Calculated properties

At the revPBE level, Hf<sub>2</sub>Al<sub>3</sub>C<sub>4</sub> (P6<sub>3</sub>/mmc) shows a density of states N(E) averaged over approximately E<sub>F</sub> ± 0.4 eV of 0.099 states/eV per atom.